Computed values

We ran DFT (r2SCAN) on K2SmMoO4(PO4) (Ibca) and found that its number of electrons in occupied 3p states per P atom is 1.0, its centre of gravity of the occupied P 3p states with respect to the top of the valence band is -4.52 eV, its number of electrons in occupied 2p states per O atom is 4.9 and its centre of gravity of the occupied O 2p states with respect to the top of the valence band is -1.96 eV. When K3PuO4(OH)2·2H2O (P21/c, #14) is calculated with DFT (r2SCAN), the compression modulus is 35 GPa. When YSbS (P4/nmm, #129) is calculated with DFT (r2SCAN), the density of states at the Fermi energy is 0.074 per eV per atom. We ran DFT (r2SCAN) on Pd4Si (P4/nbm, #125) and found that its Pd–Si nearest-neighbor distance is 2.41 Å. We ran DFT (r2SCAN) on IrCu2Zn5 (I4/mmm, #139) and found that its width of the energy range where the principal components of Re ε differ in sign is 0.00 eV and its average interband dielectric loss factor ε″ over the 800–2500 nm band is 30. When V4Al2CN (P-3m1, #164) is calculated with DFT (r2SCAN) (remark: metallic, and in good metals electrons carry most of the heat), the ratio of bulk modulus to shear modulus is 1.38, the longitudinal wave velocity is 8.60 km s⁻¹, the vt is 5.23 km s⁻¹, the mean sound velocity vm is 5.77 km s⁻¹, the T_Debye is 758 K and the κ_min is 2.1 W/(m K). We ran DFT (r2SCAN) on Ti4InGaC2 (P-6m2) and found that its average interband dielectric loss factor ε″ over the 800–2500 nm band is 24. We ran r2SCAN+U on Rb2CaCuF6 (P4/mmm, #123) and found that its net spin moment is 0.0 μ_B/atom. When Cu3Fe4V6O24 (P-1) is calculated with r2SCAN+U, the ΔHf is -1.9 eV per atom. We ran hybrid DFT (HSE06) on Ra2CmMoO6 (I4/mmm) and found that its calculated minimum direct band gap is 1.01 eV. We ran DFT (r2SCAN) on NbRh5Ga4 (P4/mmm, #123) and found that its niobium electric field gradient (Vzz) is 0.92 ×10²¹ V/m², its EFG asymmetry (Nb) is 0.00, its size of the Nb NMR quadrupolar coupling CQ is 7.09 MHz and its highest nuclear quadrupole resonance frequency of niobium is 1.18 MHz. When Ca2Zn4Ga3Si (P-4m2) is calculated with DFT (r2SCAN), the reflectance at 450 nm is 54 %, the reflectance at 550 nm is 53 %, the reflectance at 633 nm is 56 % and the reflectance at 650 nm is 56 %.